First-principles data

* Sc5HfAg4 in P4/mmm: r²SCAN calculated Eg 0.00 eV
* C4Ge2Si3Sn3 in Cm, no. 8, -1.6% biaxial strain in the (001) plane: LAK calculated Eg 0.00 eV